Computed values

## O interstitial at the asymmetric Σ75 (3 -4 0)/(2 -11 10) grain boundary in fcc Ir (misorientation 52.2°), rank 42 among 132 sites, lowest MLIP energy first, solute density 0.9 nm⁻²
RPBE results
remark: not checked against measurements
solute segregation energy with respect to the most stable solute site in bulk Ir (negative for attraction): -0.79 eV